First-principles data

* ZrS2 in P63mc, V on Zr's site: r2SCAN+rVV10 with HSE06 band edges E(+1/0) - E_VBM 0.38 eV, E_CBM - E(+1/0) 1.41 eV, E(0/-1) - E_VBM 0.83 eV, E_CBM - E(0/-1) 0.96 eV
* Cu2CoSiO5 in C2/m, (001) facet, outermost layer Cu, subsurface 2 O and, on the other side, outermost layer O, subsurface 2 Cu: r2SCAN+U surface energy averaged over both terminations 0.79 J/m2, energy of the lowest unoccupied surface state below the CBM 0.66 eV, mean tensile surface stress averaged over in-plane directions 0.4 N/m
* yttrium scandium nitride YScN2 in R-3m, (10-14) facet, outermost layer YScN2, subsurface YScN2, from the bulk band edges: hybrid DFT (HSE06) ionization potential 3.8 eV
* lanthanum sulfide LaS2 in Pnma, (100) facet, outermost layer S, subsurface LaS: DFT (r2SCAN) calculated electronic band gap of the surface 0.92 eV